At the r²SCAN+rVV10 level, CoK<sub>2</sub>Se<sub>2</sub> [Ibam, No. 72] shows a rms displacement along one axis at 0 K (K) of 0.065 Å, a rms displacement along one axis at 0 K (Co) of 0.049 Å and a rms displacement along one axis at 0 K (Se) of 0.049 Å.
At the DFT-r2SCAN level, Cu2O3 [R-3c] shows a mean on site force constant (Cu) of 286 N/m and a mean on site force constant (O) of 194 N/m.